Calculated properties

substitutional fluorine impurity (F_O) in amorphous In-Ga-Zn-O of composition In:Ga:Zn = 1:4:1, at an O site with original Ga–O bond lengths of 1.83, 1.92 and 2.15 Å
functional: hybrid DFT (HSE06)
remark: a learned potential made the glass; not checked against measurements; one site in one model
E_c − ε(1+/1-): -0.39 eV

reaction [CH3][N]1[SiH]2[N]([CH3])[C]12[CH3]* → cyclo[C(CH3)N(CH3)SiHN(CH3)]* on Ir(111)
functional: r²SCAN+rVV10//rev-vdW-DF2
remark: not checked against measurements; a pose with a barely broken bond is lower
reaction energy E_rxn, non-interacting separate adsorbates: -0.72 eV

perovskite compound SrTiO3, (111) film at 0% biaxial strain, space group Cc, pseudocubic axes a ≤ b ≤ c
functional: DFT-PBEsol
remark: not checked against measurements; its symmetry isn't settled
lattice parameter a: 3.892 Å
length of lattice vector b: 3.892 Å
lattice constant c: 3.892 Å
formula-unit volume: 58.94 Å^3
mean octahedron–anion–octahedron bond angle: 170.4 deg

amorphous HfO2 surface bearing 6.7 OH groups per nm², reaction Hf(NMe2)4 → HfC8H24N4(H)* (in which the surface's O-H bond parts, with what it took from the surface in brackets; Hf(NMe2)4 = tetrakis(dimethylamido)hafnium) at a full inhibitor layer of butylphosphonic acid (bound by BuPO3H2 + OH* → PC4H10O3* + H2O; 3.3 per nm²), 10 Pa gas pressure, 1.19 nm² cell
functional: transition-state theory on rev-vdW-DF2//r²SCAN+rVV10
remark: not checked against measurements; an unconfirmed saddle; one patch of a glass that a learned potential made; with estimated vibrations
common logarithm of the forward reaction rate coefficient (per second, from the adsorbed state) at 250 °C: -3.3

wurtzite ZnO containing 8.33 at.% calcium relative to total cations, (0001) film, equibiaxial strain +3%, one SQS realization (Zn44Ca4O48), single polarization domain
functional: r²SCAN+rVV10
clamped-ion piezoelectric stress constant e33: -0.52 C/m²
e33 − e33^(0), with e33^(0) the clamped-ion term: 2.51 C/m²
frozen-ion elastic constant C33: 252 GPa

gas-phase dissociative ionization e⁻ + 1-C6H12 → CH2CHCH2CH2CH2⁺ (rearranged) + CH3 + 2 e⁻, parent molecule: 1-hexene
functional: CCSD(T)//ωB97X-D3(BJ)
0 K thermochemical threshold energy: 10.60 eV

(2×1) Si(100) with Cl on every dimer atom, one each, etch step (*Ge)2SiCl2 → the surface without it + SiCl2(g) (SiCl2 leaving; once the site has reacted with 1 Cl2; Ge in place of two of the site's Si neighbours), cell area 1.18 nm²
functional: rev-vdW-DF2//r²SCAN+rVV10
remark: r2SCAN+rVV10 missed its lab check on desorption; includes the strain of a crowded layer
energy change of reaction through to fully separated products: 0.75 eV
desorption energy of the gaseous reaction product: 0.29 eV

protonolysis reaction ZrCl4(g) + N2H4(g) → Zr(NH2NH)Cl3(g) + HCl(g)
functional: transition-state theory with Eckart tunneling on ωB97M-V//ωB97X-D3(BJ)
remark: this method missed its lab check on rates
log10 of the ratio of reaction rate to collision rate at 100 °C in the high-pressure limit: -6.0
log10 of the ratio of reaction rate to collision rate at 200 °C in the high-pressure limit: -5.6
log10 of the ratio of reaction rate to collision rate at 300 °C in the high-pressure limit: -5.3
log10 of the ratio of reaction rate to collision rate at 400 °C in the high-pressure limit: -5.0

HfF4(100) with one added HfF4 unit, reaction Hf(NH3)* + NH3(g) → Hf(NH3)2* at the added Hf atom (originally bonded to 6 F), 1.52 nm² cell
functional: r²SCAN+rVV10
remark: not checked against measurements
reaction energy ΔE for taking up the ligand: -1.62 eV

gas-phase reaction Sn(NH2)(NMe2)3 → Sn(NMe2)3 + NH2
functional: r²SCAN-D4//PBE0-D3(BJ)
remark: not checked against measurements
reaction enthalpy for bond cleavage at 298 K: 245.0 kJ/mol

rutile TiO2 with 1 Hf for Ti in 8 formula units, (110) film at 0% biaxial strain, space group C2/m, the ideal rutile cell's axes a ≤ b
functional: r²SCAN+rVV10
remark: not checked against measurements; for one orientation of the dopants
lattice parameter a: 4.621 Å
length of lattice vector b: 4.621 Å
lattice constant c: 2.987 Å
formula-unit volume: 31.88 Å^3
maximum lattice angle deviation from 90°: 0.5 deg

gaseous (SiMeCl2)2⁻, doublet, anion of: 1,1,2,2-tetrachloro-1,2-dimethyldisilane
functional: ωB97X-D3(BJ)
least positive Hirshfeld spin population of any chlorine atom: 0.03
highest Hirshfeld-partitioned spin population at a single Cl center: 0.12

amorphous SiO2 surface bearing 4.1 OH groups per nm², reaction Ru(tmm)(CO)3 → Ru(tmm)(CO)2* + CO (Ru(tmm)(CO)3 = tricarbonyl(trimethylenemethane)ruthenium) at a full inhibitor layer of butyltrihydroxysilane (bound by Si(nBu)(OH)3 + H* → SiC4H11O2* + H2O; 2.8 per nm²), less one molecule per cell,, 10 Pa gas pressure, 1.45 nm² cell
functional: transition-state theory on r²SCAN+rVV10
remark: not checked against measurements; one patch of a glass that a learned potential made; the slab has a lower form; with estimated vibrations
log₁₀ of the net reaction rate per surface site (s⁻¹) at 150 °C, side reactions ignored: -15.6
log₁₀ of the net reaction rate per surface site (s⁻¹) at 250 °C, side reactions ignored: -13.0
log₁₀ of the net reaction rate per surface site (s⁻¹) at 350 °C, side reactions ignored: -11.1

wurtzite GaN (P63mc), Mn on Ga's site, charge +2, spin 1, about C3v symmetry, nucleus: Ga with 4 N at 1.94 to 1.96 Å, 5.53 Å from the atom with the most spin, mean of 3 alike
functional: PBEsol on HSE06 geometries
nuclear quadrupole coupling constant (NQCC) of gallium-69: 5.64 MHz
spin density integrated over the atom's Voronoi cell: 0.001 electrons

gaseous Nb(NtBu)F⁺, cation of: (tert-butylimido)fluoroniobium
functional: ωB97M-V//ωB97X-D3(BJ)
lowest-energy spin multiplicity: 2

ScNiSn (#62), at the r2SCAN equilibrium geometry, lattice constants ordered b < a < c
functional: hybrid DFT (HSE06)
(ρ₀λ)_a, constant mean free path: 17.0 ×10⁻¹⁶ Ω m²
product of bulk resistivity and electron mean free path for current along b, with constant mean free path: 13.7 ×10⁻¹⁶ Ω m²
ρλ along the c axis at constant λ: 26.5 ×10⁻¹⁶ Ω m²
resistivity-mean free path product ρλ in the constant-λ approximation (from the orientationally averaged conductivity): 17.7 ×10⁻¹⁶ Ω m²

H interstitial near where pseudomorphic Al0.25Ga0.75N meets the (0001) face of GaN, 5.3 Å from interface 1 on the GaN side, Ga-polar GaN(0001)/Al0.25Ga0.75N, bound to 1 N in the +1 charge state and 3 Ga in the -1 state
functional: hybrid DFT (HSE06)
remark: one site in one model
net spin polarization N↑ − N↓ in charge state +1: 0.00 μB
closest-neighbor bond length of the H atom, to N, charge state +1: 1.005 Å
IAO-based partial atomic charge on H at total charge +1: 0.24 e

aqueous conversion of [VO(C2O4)(OH)(H2O)2] (distorted octahedral, singlet, ligand bound by 2 carboxyl O) to [VO2(C2HO4)(H2O)2] (octahedral, singlet, ligand bound by 2 carboxyl O, protonated at carboxyl O), balanced by liquid water; ligand, in any protonation state: oxalate
functional: PBE0-D3(BJ)/SMD//B3LYP-D4 with no outer waters
remark: not checked against measurements
standard Gibbs free energy change at 25 °C: 15.5 kJ/mol

freestanding WSe2 monolayer with adsorbed CH4, molecularly adsorbed at 0.66 per nm²
functional: r²SCAN+rVV10
E_def(surface): 0.00 eV
ΔE_def of the adsorbate: 0.00 eV
interaction energy between the deformed adsorbate and the deformed surface: -0.12 eV
nonlocal dispersion contribution to the adsorption energy: -0.09 eV
change in zero-point energy upon adsorption: 0.02 eV
highest adsorbate harmonic frequency: 3144 1/cm

a free-standing (010) film of 4 cation layers cut from polar orthorhombic (Pca21) ZrO2, polar axis c, bare
functional: r²SCAN+rVV10
remark: not checked against measurements
interlayer spacing between cation layers 1 and 2 (numbered from the surface, averaged over both faces): 2.267 Å
interlayer spacing between cation layers 2 and 3 (numbered from the surface, averaged over both faces): 2.720 Å

MoCl4(g) + 2 HCOOH(g) → Mo(s) + 2 CO2(g) + 4 HCl(g)
functional: RPBE//rev-vdW-DF2
remark: this method missed its lab check, putting depositions too far uphill
reaction energy (electronic): 0.46 eV
reaction free energy at 200 °C with each gas at 1 bar: -1.54 eV
reaction free energy at 300 °C with each gas at 1 bar: -1.88 eV
reaction free energy at 400 °C with each gas at 1 bar: -2.23 eV

an adlayer of atomic Zn on Ru(0001), 1.02 nm² cell
functional: rev-vdW-DF2
remark: not checked against measurements
average binding energy per adsorbate at 1.0 per nm², with negative meaning bound: -1.64 eV
average binding energy per adsorbate at 15.7 per nm², with negative meaning bound: -1.91 eV

In-Zn-O in the amorphous phase (In:Zn at. ratio 1:1), In atom (neighbours O at 2.05, 2.07, 2.09 and 2.10 Å; nearest metal Zn at 3.12 Å; 2.29 Å from the defect) at an O vacancy (charge +2; the missing O was bonded to 2 In and 2 Zn; nearest metals Zn at 2.1 Å, In at 2.3 Å, In at 2.5 Å, Zn at 3.0 Å and Zn at 3.1 Å)
functional: LAK on r²SCAN geometries
remark: such values missed their lab check, which had only other elements; a learned potential made the glass
nuclear quadrupole interaction constant C_Q(¹¹⁵In): 236 MHz
EFG tensor asymmetry: 0.60

beta-silicon nitride, C replacing Si neighboring B replacing Si, charge 0, spin 1/2, about C1 symmetry, nucleus: N with 3 Si at 1.75 to 1.76 Å, 2.78 Å from the atom with the most spin
functional: r²SCAN on HSE06 geometries
¹⁴N NQCC: -1.86 MHz
spin density integrated over the atom's Voronoi cell: 0.077 electrons

second transition state in the aqueous oxidation of the Si-Ge bond of SiH2(OH)-Ge(SiH3)3 (a cluster model of SiGe) by HO2⁻, 3 further explicit waters, etchant at 1 mol/L, multistep oxidation; at this point: Ge-O forms, Si-Ge breaks, O-O breaks and H transfer
functional: ωB97M-V/SMD//B3LYP-D4
Si(central)–Ge(leaving) Wiberg index: 0.52
IAO charge on the central Si atom: 1.14 e
leaving Ge atom charge (IAO): -0.37 e

P-4m2 phase of Si3Ge with arsenic substituted for 0.694% of its silicon atoms (2.5×10²⁰ dopants per cm³), ordered alloy, periodic array of neutral dopants, site beside 2 Si and 2 Ge, at the undoped r2SCAN lattice, site symmetry mm2, no spin-orbit coupling
functional: LAK on r²SCAN geometries
remark: not checked against measurements; another form is close in energy, and other methods may prefer it
energy of the conduction valley at 0.33 of the way from Γ to Z relative to the band edge (undoped host): 0.156 eV
change on doping in the energy of the conduction valley at 0.33 of the way from Γ to Z relative to the band edge: -0.015 eV

zinc-blende indium phosphide, As replacing In, minimum-energy configuration at every charge state
functional: DD-r²SCAN
ε(1+/0) − E_v: 0.93 eV
∂(ε(+1/0) − E_VBM)/∂P: 22 meV/GPa
pressure coefficient of E_C − ε(+1/0): 66 meV/GPa

a-In–Ga–Zn–O with cation ratio In:Ga:Zn = 5:1:3, In atom (bonded to 6 O at 2.09 to 2.37 Å), pristine, quenched model 4
functional: HSE06 on r²SCAN geometries
remark: such values missed their lab check, which had only other elements; a learned potential made the glass
nuclear quadrupole interaction constant C_Q(¹¹⁵In): 242 MHz

zinc-blende GeSi (#216), Zr replacing Si, ordered host, charge-neutral defect with zirconium relaxed off-center
functional: DFT (r2SCAN)
Zr displacement from the ideal lattice site: 0.89 Å

free-standing rock-salt (Fm-3m) ZnO(110) slab with 9 cation layers, clean surface
functional: one-shot HSE06 on r²SCAN+rVV10 orbitals and geometries
remark: not checked against measurements; the k-mesh can miss a band edge
electron affinity from the bulk CBM, averaged over both surfaces: 3.82 eV

gas-phase dissociative electron attachment e⁻ + MoCpCl(CO) → MoCp(CO)⁻ + Cl
functional: B2GP-PLYP-D3(BJ)//ωB97X-D3(BJ)
remark: not checked against measurements; a ground state's spin is unsure
0 K thermochemical threshold energy: 3.78 eV

Mo + NH2 dissociation channel of the isolated Mo(NH2) molecule
functional: B2GP-PLYP-D3(BJ)//ωB97X-D3(BJ)
remark: not checked against measurements; a structure keeps a stray imaginary mode
bond dissociation energy D_0: 2.77 eV